interstitial C atom at the boundary between fcc Cu grains meeting on (1 -4 1)/(-11 -4 5), asymmetric Σ27, 35.4° (stability rank 2 (of 65 sites, from the most stable down) by ML interatomic potential, 1.23 solute atoms per nm² of area) was studied in PBEsol (remark: not checked against measurements), where its segregation energy, E_seg = E(segregated) − E(most stable site in bulk Cu) equals -0.97 eV.